[r2SCAN meta-GGA] sinoite (Si2N2O), vacancy–carbon defect pair (V_O–C_N), charge -1: Bader charge of one O atom 4.0 Å from the defect center = -1.64 e
[HSE06 hybrid DFT] Σ65 (740)[001] symmetric tilt grain boundary in diamond-cubic Si (remark: not checked against measurements): grain boundary energy per unit area = 0.648 J m⁻²